## Ca3Hf2ZrO9 (Cmmm)
HISS+SOC results
calculated band gap: 6.0 eV

## Ni2Si3 (Immm, orthorhombic), in the unit cell of Al3Ni2
BEEF-vdW results
calculated band gap: 0.0 eV

## Ag3K3Sb2 (R-3m, rhombohedral)
PBEsol+D3 results
calculated band gap: 1.2 eV

## Au2SiTe4Zn (I-42m, tetragonal)
BLYP+D3(BJ)-ATM results
calculated band gap: 0.0 eV